Formula	Symmetry	System	Method	Remark	Result
tetragonal (P42/nmc) HfO2 with Y on 6.25% of the cation sites and compensating vacancies on 1.56% of the O sites	-	clamped to the polar phase's (001) plane at -2% biaxial strain, in its own lowest orientation, one quasi-random Hf30Y2O63 cell	r²SCAN+rVV10	not checked against measurements	tr(ε∞)/3 4.73
Al	Fm3̄m, No. 225	interstitial H-H pair, pair at 1.99 Å in a cell of 108 lattice sites, bridged by 2 host atoms, 4 Al in the first shell of each H	RPBE on rescaled r²SCAN geometries	not checked against measurements; takes r2SCAN's k-mesh correction, which is too large for this functional	binding energy (positive for attraction) 0.062 eV
O vacancy (V_O) in an MIM stack of amorphous Al₂O₃ with Ru(0001) electrodes	-	within the amorphous Al₂O₃ layer, d = 3.5 Å from the electrode's outermost plane, interface 1, 3 Al neighbours, 10.5×10¹³ cm^-2	LAK	one site in one model; includes a wider rearrangement of the stack; far spins add noise; not checked against measurements	formation energy at the Fermi energy of the electrode, using the O₂ molecule as the chemical potential reference 5.45 eV; energy to transfer this site's O into an inner interstitial site of the electrode (negative if energetically favourable) 6.47 eV; O transfer energy from this site to the nearer interface (negative = favourable) 2.47 eV
product complex of the gas-phase ligand exchange Rh(CH2CHCH2)3 + SiH3N(CH3)2 → Rh(CH2CHCH2)2(N(CH3)2) + SiH3CH2CHCH2	-	total electron spin 0	PW6B95-D3(BJ)//ωB97X-D3(BJ)	not checked against measurements	enthalpy relative to the separated reactants at 298 K 84.5 kJ/mol
methylated amorphous SiO2 (a model of SiOCH), with 2.8 Si-CH3 and 1.4 OH per nm²	-	reaction OH* + tBuCOOH → O2CtBu* + H2O (tBuCOOH = pivalic acid), 1.45 nm² cell, gas at 10 Pa	transition-state theory on HSE06-D3(BJ)//r²SCAN+rVV10	r2SCAN+rVV10 missed its lab check on sticking probabilities; one patch of a glass that a learned potential made; the slab may have a lower form	common logarithm of the net per-site reaction rate in s⁻¹ at 150 °C, competition from other reactions ignored -4.1; common logarithm of the net per-site reaction rate in s⁻¹ at 250 °C, competition from other reactions ignored -3.6; common logarithm of the net per-site reaction rate in s⁻¹ at 350 °C, competition from other reactions ignored -3.2; common logarithm of the net per-site reaction rate in s⁻¹ at 450 °C, competition from other reactions ignored -2.9
(100) slab in vacuum with 7 cation layers cleaved from bulk rock-salt MgO (space group Fm-3m)	-	3×3 cell, bare, doped with 1 Ca for Mg per 79 Å² cell, dopants in the second cation layer	r²SCAN+rVV10	not checked against measurements	mean CN_eff(Ca) 6.0; mean distance from Ca to its bonded neighbours 2.217 Å; average Bader charge on the calcium atoms 1.46 e; average change in the vectors between bonded atoms far from any dopant 0.00 Å
an adatom of S on free-standing monolayer 1T-PtS2	-	-	HSE06	depends on the cell's size; not checked against measurements	binding energy of the free neutral atom to the sheet (positive if bound) 2.10 eV
dissociation of adsorbed CHCHC into adsorbed CCHC and H on Co(0001)	-	-	optB88-vdW//rev-vdW-DF2	not checked against measurements	energy of reaction with all species adsorbed separately 0.15 eV
bare Si(100), with buckled dimers (p(2×2))	-	Si atom (in Br3Si; bonded to 3 Br, and to Si of the surface) of reacted SiBr4 (split into Br3Si (on Si) and Br (on Si)), coverage 0.85 per nm²	r²SCAN on r²SCAN+rVV10 geometries	other products may be lower	ground-state partial charge on Si from Bader analysis 1.58 e; Si Bader charge (core-hole state, incl. hole charge) 0.63 e; increase in the adsorbate's Bader electron population with the core hole (an overestimate of the charge transfer) 0.53
HCOOH* dissociation into HCO* and OH* on Mo(111)	-	-	harmonic transition-state theory on RPBE//rev-vdW-DF2	-	log₁₀ of the forward rate constant kf (s⁻¹) at 200 °C 12.7; log₁₀ of the forward rate constant kf (s⁻¹) at 300 °C 12.8; log₁₀ of the forward rate constant kf (s⁻¹) at 400 °C 12.9; log10 kb (s⁻¹ per site, unit coverages) at 300 °C 5.3; log10 of the reaction probability per gas-surface collision at 300 °C 0.0
reaction Fe(C₄H₆)(CO)(g) + e⁻ → Fe(C₄H₆)(g) + CO⁺(g) + 2e⁻	-	ligand: butadiene	ωB97M-V//ωB97X-D3(BJ)	not checked against measurements; spin-contaminated	thermochemical reaction threshold ΔE(0 K) 15.70 eV
Cr(CO)₆ on fluorinated α-Al₂O₃(0001) with 15.3 bridging F/nm²	-	molecularly adsorbed at 0.73 per nm²	r²SCAN+rVV10	-	adsorption-induced deformation energy of the surface 0.00 eV; E(adsorbate in adsorbed geometry) − E(relaxed free adsorbate) 0.00 eV; interaction energy of the strained adsorbate and surface in the distortion/interaction analysis -0.38 eV; nonlocal dispersion contribution to the adsorption energy -0.29 eV
bare a-HfO₂ slab	-	etch step *Hf + *OH + HCl(g) → *Hf-Cl + H2O(g) (HCl turning OH into H2O; once the site has reacted with 1 HCl), cell area 1.19 nm²	r²SCAN+rVV10	one patch of a glass that a learned potential made	bond distance of the new Hf–Cl bond in the final state 2.59 Å
hydroxylated beta-Ga₂O₃ (010) surface with 5.8 terminal and 5.8 bridging OH groups per square nanometre	-	reaction O-H* + ZrCl4 → O-ZrCl3* + HCl (first ligand exchange), surface supercell of 1.37 nm²	HSE06-D3(BJ)//r²SCAN+rVV10	r2SCAN+rVV10 missed its lab check on barriers; other bonds change too	barrier height referenced to the adsorbed state 0.91 eV; energy of the transition state above the separated reactants -1.66 eV; reverse barrier height with respect to the products in their adsorbed state 0.38 eV; overall reaction barrier, maximum energy rise from any state to a subsequent state, including product desorption 0.98 eV
bare TiN(100)	-	reaction MoF6 → MoF6* (between the inhibitors) at a full inhibitor layer of butanal (bound by butanal → C4H7O* + ½ H2; 5.6 per nm²), less one molecule per cell,, 1.78 nm² cell, gas at 10 Pa	transition-state theory on rev-vdW-DF2//r²SCAN+rVV10	not checked against measurements; a lower path may exist; from a constrained structure, not a true saddle; the top may be a constrained point on the way into the layer; with estimated vibrations	common logarithm of the net per-site reaction rate in s⁻¹ at 250 °C, competition from other reactions ignored -3.9; common logarithm of the net per-site reaction rate in s⁻¹ at 400 °C, competition from other reactions ignored -0.9; common logarithm of the net per-site reaction rate in s⁻¹ at 550 °C, competition from other reactions ignored -0.7
Ge-substituted Pca2₁ Hf₀.₅Zr₀.₅O₂, 3.12% of cation sites	-	fully relaxed, one Zr₁₆Hf₁₅GeO₆₄ SQS, lowest unconstrained polarization switching pathway found for 32 f.u.	r2SCAN	not checked against measurements	ΔEsw (switching barrier) 31.3 meV per formula unit
amorphous Si₃N₄ with 4.3 NH₂ and 4.3 NH per 100 Å² of surface	-	Mo(CO)6 adsorbed on a full inhibitor layer of pivalic acid (bound by tBuCOOH + NH2* → C5H9O2* + NH3; 3.4 per nm²), less one molecule per cell,, supercell area of 1.16 nm²	transition-state theory on r²SCAN+rVV10	not checked against measurements; one patch of a glass that a learned potential made; the slab has a lower form; with estimated vibrations	Arrhenius Ea for molecular desorption at 250 °C 0.47 eV; log10 of the frequency factor for molecular desorption in s⁻¹ at 250 °C 16.4; lg(k_des/s⁻¹), molecular desorption, T = 150 °C 10.8; lg(k_des/s⁻¹), molecular desorption, T = 250 °C 11.9; lg(k_des/s⁻¹), molecular desorption, T = 350 °C 12.6
SiC	P6₃mc, No. 186	one S atom replacing one C atom at the (3,1)-type single Shockley SF on (0001), 4H polytype, Zhdanov symbol read towards the Si-terminated face, charge state q = 0	r²SCAN (VASP)	not checked against measurements; a lower structure may be missing	stacking-fault segregation energy (site closest to the fault plane, bulk h-site reference, negative if favorable) -0.071 eV; segregation energy at the most stable site near the fault (relative to the bulk hexagonal site, negative if bound) -0.410 eV
SiH₃OC(CH₃)(CHC(CH₃)(O))* → SiH₃* + acac* on Ni(111)	-	acac: acetylacetonate	RPBE//rev-vdW-DF2	not checked against measurements; a lower, chelated state may have been missed	energy of reaction with all species adsorbed separately -0.39 eV
O site occupied by C in a stack of amorphous Al₂O₃ between two W(110) contacts with an extra 6.2 O per nm²	-	site coordinated to 1 Al and 3 W, 1.2 Å from the electrode's surface plane at interface 1, 8.8×10¹³ cm⁻²	LAK	one site in one model; only its sign was checked against measurements	electron barrier shift (positive for an increase in effective work function) 0.22 eV
isolated Al adatom on H-covered Ru(0001) (1 ML H, fcc sites)	-	-	r²SCAN+rVV10	this method missed its lab check on barriers	ΔE_hop, easy direction 0.375 eV
the gas-phase dissociation SiH3Me⁺ → SiH2Me + H⁺	-	-	ωB97M-V//ωB97X-D3(BJ)	not checked against measurements	ΔE_diss(0 K) 7.00 eV
amorphous mixed oxide of indium, gallium and zinc in the atomic proportions 2:2:1	-	In atom (bonded to 5 O; 2.77 Å from the defect) at interstitial H (charge -1; as a hydroxyl; nearest metals In at 2.6 Å, In at 2.8 Å, In at 2.9 Å, Ga at 3.0 Å and In at 3.1 Å)	HSE06 on r²SCAN geometries	such values missed their lab check, which had only other elements; a learned potential made the glass; the structure isn't a minimum in HSE06; metals trap two of the electrons, and in HSE06 such forms are almost never as stable as charge +1; includes a lasting rearrangement of the glass	¹¹⁵In quadrupole coupling C_Q (eQV_zz/h) -357 MHz
the reaction Al(CH3)2Cl* → Al(CH3)2* + Cl* on Al-terminated θ-CuAl2(001) precovered with 6.8 CH3 per nm²	-	1.46 nm² cell	rev-vdW-DF2	this method missed its lab check on clean surfaces' barriers; the surface itself rearranges; the layer rearranges into a higher form than its reference, and a lower one may exist; the saddle is mainly another motion than the bond's breaking; it binds differently on the clean surface	difference in gas-referenced transition-state energy between the covered and clean surfaces (covered − clean) 1.29 eV